## amorphous indium gallium zinc oxide with an atomic ratio of In:Ga:Zn = 1:3:6, O atom (neighbours Zn at 1.95 Å (which has 4 O), Ga at 1.96 Å (3 O), Zn at 1.98 Å (4 O), In at 2.21 Å (5 O); 3.21 Å from the defect) at an O vacancy (charge 0; the missing O was bonded to 1 Ga and 2 Zn; nearest metals Zn at 1.3 Å, Ga at 1.6 Å, Ga at 2.8 Å, Zn at 2.9 Å and Zn at 3.4 Å)
LAK with a full core hole on r²SCAN geometries results
remark: such values missed their lab check; a learned potential made the glass
O K-edge absorption onset shift relative to the same atom without the defect: 0.15 eV
shift in the center of gravity of the O K-edge absorption relative to the same atom without the defect: -0.09 eV

## amorphous oxide of Ga and Zn in the atomic ratio 1:5, O atom (of a hydroxyl; neighbours Ga at 1.89 Å (which has 4 O), Zn at 1.96 Å (4 O); H at 0.988 Å; 0.99 Å from the defect) at interstitial H (charge +1; as a hydroxyl; nearest metals Ga at 2.3 Å, Zn at 2.6 Å, Ga at 2.7 Å, Zn at 2.9 Å and Zn at 3.1 Å)
r²SCAN with a full core hole results
remark: such values missed their lab check; a learned potential made the glass
O K-edge absorption onset shift relative to the same atom without the defect: 1.80 eV
shift in the center of gravity of the O K-edge absorption relative to the same atom without the defect: 0.69 eV

## amorphous InGaZnO4 of low density (5.24 g/cm³), O atom (neighbours Ga at 1.92 Å (which has 4 O), In at 2.16 Å (4 O), In at 2.37 Å (6 O), Zn at 2.37 Å (4 O); 2.19 Å from the defect) at an O vacancy (charge +2; the missing O was bonded to 1 In and 2 Ga; nearest metals Ga at 1.9 Å, Ga at 2.0 Å, In at 2.6 Å, In at 3.0 Å and Zn at 3.5 Å)
r²SCAN with a full core hole results
remark: such values missed their lab check; a learned potential made the glass
O K-edge absorption onset shift relative to the same atom without the defect: 0.49 eV
shift in the center of gravity of the O K-edge absorption relative to the same atom without the defect: -0.40 eV

## amorphous indium gallium zinc oxide with an atomic ratio of In:Ga:Zn = 4:1:1, O atom (of a hydroxyl; neighbours Ga at 1.98 Å (which has 4 O), Zn at 2.05 Å (4 O), In at 2.23 Å (6 O); H at 1.023 Å; 1.02 Å from the defect) at interstitial H (charge +1; as a hydroxyl; nearest metals Zn at 2.4 Å, Ga at 2.5 Å, In at 2.6 Å, In at 2.8 Å and In at 2.9 Å)
r²SCAN with a full core hole results
remark: such values missed their lab check; a learned potential made the glass
O K-edge absorption onset shift relative to the same atom without the defect: 1.88 eV
shift in the center of gravity of the O K-edge absorption relative to the same atom without the defect: 1.20 eV

## amorphous indium gallium zinc oxide with an atomic ratio of In:Ga:Zn = 3:2:1, O atom (neighbours Ga at 1.85 Å (which has 4 O), In at 2.19 Å (6 O), In at 2.22 Å (4 O); 3.24 Å from the defect) at an O vacancy (charge 0; the missing O was bonded to 3 In and 1 Zn; nearest metals In at 1.9 Å, Zn at 1.9 Å, In at 2.1 Å, In at 3.2 Å and Zn at 3.5 Å)
r²SCAN with a full core hole results
remark: such values missed their lab check; a learned potential made the glass; it may ionize in a larger cell
O K-edge absorption onset shift relative to the same atom without the defect: -0.10 eV
shift in the center of gravity of the O K-edge absorption relative to the same atom without the defect: 0.05 eV

## amorphous oxide of Ga and Zn in the atomic ratio 1:2, O atom (neighbours Ga at 1.86 Å (which has 4 O), Zn at 2.02 Å (3 O), Zn at 2.03 Å (5 O), Zn at 2.15 Å (4 O); 2.67 Å from the defect) at an O vacancy (charge 0; the missing O was bonded to 1 Ga and 3 Zn; nearest metals Zn at 1.5 Å, Ga at 1.7 Å, Zn at 2.2 Å, Zn at 2.2 Å and Zn at 3.3 Å)
r²SCAN with half a core hole results
remark: such values missed their lab check; a learned potential made the glass
O K-edge absorption onset shift relative to the same atom without the defect: -0.93 eV
shift in the center of gravity of the O K-edge absorption relative to the same atom without the defect: -0.24 eV

## amorphous In-Zn oxide (In:Zn = 2:1), O atom (neighbours In at 2.03 Å (which has 4 O), In at 2.05 Å (4 O), In at 2.17 Å (6 O); 2.59 Å from the defect) at an O vacancy (charge +2; the missing O was bonded to 4 In; nearest metals In at 2.4 Å, In at 2.5 Å, In at 2.5 Å, In at 2.7 Å and Zn at 3.5 Å)
r²SCAN with a full core hole results
remark: such values missed their lab check; a learned potential made the glass
O K-edge absorption onset shift relative to the same atom without the defect: -0.29 eV
shift in the center of gravity of the O K-edge absorption relative to the same atom without the defect: -0.11 eV

## amorphous oxide of In and Ga in the atomic ratio 3:1, O atom (neighbours Ga at 1.93 Å (which has 4 O), In at 2.20 Å (5 O), In at 2.37 Å (5 O), In at 2.42 Å (6 O); 3.18 Å from the defect) at an O vacancy (charge 0; the missing O was bonded to 2 In and 2 Ga; nearest metals Ga at 1.7 Å, In at 2.3 Å, Ga at 2.4 Å, In at 2.5 Å and Ga at 3.5 Å)
r²SCAN with half a core hole results
remark: such values missed their lab check; a learned potential made the glass; the structure isn't a minimum in HSE06; it may ionize in a larger cell
O K-edge absorption onset shift relative to the same atom without the defect: 0.55 eV
shift in the center of gravity of the O K-edge absorption relative to the same atom without the defect: -0.17 eV

## amorphous In-Ga-Zn oxide (In:Ga:Zn = 1:1:2), O atom (neighbours In at 2.04 Å (which has 5 O), In at 2.12 Å (6 O), In at 2.23 Å (6 O), Zn at 2.25 Å (5 O); 3.05 Å from the defect) at an O vacancy (charge +2; the missing O was bonded to 2 In, 1 Ga and 1 Zn; nearest metals In at 2.3 Å, Zn at 2.5 Å, Ga at 2.8 Å, In at 2.8 Å and Ga at 3.0 Å)
LAK with a full core hole on r²SCAN geometries results
remark: such values missed their lab check; a learned potential made the glass
O K-edge absorption onset shift relative to the same atom without the defect: -0.44 eV
shift in the center of gravity of the O K-edge absorption relative to the same atom without the defect: 0.05 eV

## amorphous oxide of In and Ga in the atomic ratio 1:1, O atom (neighbours Ga at 2.01 Å (which has 5 O), In at 2.16 Å (5 O), In at 2.24 Å (4 O), In at 2.34 Å (6 O); 2.62 Å from the defect) at an O vacancy (charge +2; the missing O was bonded to 2 In and 1 Ga; nearest metals In at 2.3 Å, In at 2.4 Å, Ga at 3.3 Å, In at 3.4 Å and In at 3.6 Å)
LAK with a full core hole on r²SCAN geometries results
remark: such values missed their lab check; a learned potential made the glass
O K-edge absorption onset shift relative to the same atom without the defect: -0.47 eV
shift in the center of gravity of the O K-edge absorption relative to the same atom without the defect: -0.22 eV

## amorphous oxide of In and Ga in the atomic ratio 1:2, O atom (neighbours Ga at 1.88 Å (which has 5 O), Ga at 2.01 Å (6 O), In at 2.17 Å (6 O), In at 2.34 Å (6 O); 2.69 Å from the defect) at an O vacancy (charge +2; the missing O was bonded to 1 In and 2 Ga; nearest metals Ga at 2.1 Å, In at 2.1 Å, Ga at 2.2 Å, Ga at 2.6 Å and Ga at 3.4 Å)
r²SCAN with half a core hole results
remark: such values missed their lab check; a learned potential made the glass
O K-edge absorption onset shift relative to the same atom without the defect: -0.11 eV
shift in the center of gravity of the O K-edge absorption relative to the same atom without the defect: -0.49 eV

## amorphous indium gallium zinc oxide with an atomic ratio of In:Ga:Zn = 5:1:6, O atom (of a hydroxyl; neighbours In at 2.18 Å (which has 5 O), In at 2.22 Å (6 O), In at 2.55 Å (6 O); H at 0.971 Å; 0.97 Å from the defect) at interstitial H (charge +1; as a hydroxyl; nearest metals In at 2.6 Å, In at 2.7 Å, In at 2.7 Å, Zn at 2.9 Å and Ga at 2.9 Å)
LAK with a full core hole on r²SCAN geometries results
remark: such values missed their lab check; a learned potential made the glass; includes a lasting rearrangement of the glass
O K-edge absorption onset shift relative to the same atom without the defect: 2.23 eV
shift in the center of gravity of the O K-edge absorption relative to the same atom without the defect: 0.85 eV

## amorphous indium gallium zinc oxide with an atomic ratio of In:Ga:Zn = 1:1:4, O atom (neighbours Zn at 1.92 Å (which has 4 O), Zn at 2.04 Å (4 O), Ga at 2.08 Å (4 O), In at 2.12 Å (5 O); 2.49 Å from the defect) at an O vacancy (charge 0; the missing O was bonded to 2 Ga and 2 Zn; nearest metals Ga at 1.5 Å, Ga at 1.6 Å, Zn at 2.5 Å, Zn at 2.8 Å and Zn at 3.3 Å)
LAK with a full core hole on r²SCAN geometries results
remark: such values missed their lab check; a learned potential made the glass; includes a lasting rearrangement of the glass
O K-edge absorption onset shift relative to the same atom without the defect: -0.28 eV
shift in the center of gravity of the O K-edge absorption relative to the same atom without the defect: -0.11 eV

## amorphous oxide of In and Zn in the atomic ratio 1:5, O atom (of a hydroxyl; neighbours Zn at 2.01 Å (which has 4 O), Zn at 2.08 Å (5 O), In at 2.25 Å (5 O); H at 0.991 Å; 0.99 Å from the defect) at interstitial H (charge +1; as a hydroxyl; nearest metals Zn at 2.4 Å, In at 2.8 Å, Zn at 2.8 Å, Zn at 2.8 Å and In at 2.9 Å)
LAK with a full core hole on r²SCAN geometries results
remark: such values missed their lab check; a learned potential made the glass; includes a lasting rearrangement of the glass
O K-edge absorption onset shift relative to the same atom without the defect: 1.69 eV
shift in the center of gravity of the O K-edge absorption relative to the same atom without the defect: 1.15 eV

## amorphous oxide of In and Zn in the atomic ratio 5:1, O atom (neighbours Zn at 1.99 Å (which has 4 O), In at 2.11 Å (6 O), In at 2.12 Å (5 O); 3.23 Å from the defect) at an O vacancy (charge 0; the missing O was bonded to 3 In and 1 Zn; nearest metals In at 2.0 Å, In at 2.2 Å, In at 2.5 Å, Zn at 3.3 Å and In at 3.5 Å)
r²SCAN with half a core hole results
remark: such values missed their lab check; a learned potential made the glass; it may ionize in a larger cell
O K-edge absorption onset shift relative to the same atom without the defect: -0.29 eV
shift in the center of gravity of the O K-edge absorption relative to the same atom without the defect: 0.23 eV

## amorphous In-Zn oxide (In:Zn = 1:1), O atom (of a hydroxyl; neighbours In at 2.13 Å (which has 6 O), In at 2.24 Å (6 O); H at 0.975 Å; 0.98 Å from the defect) at interstitial H (charge +1; as a hydroxyl; nearest metals In at 2.6 Å, In at 2.6 Å, In at 2.8 Å, Zn at 2.9 Å and Zn at 3.1 Å)
r²SCAN with a full core hole results
remark: such values missed their lab check; a learned potential made the glass
O K-edge absorption onset shift relative to the same atom without the defect: 1.83 eV
shift in the center of gravity of the O K-edge absorption relative to the same atom without the defect: 0.74 eV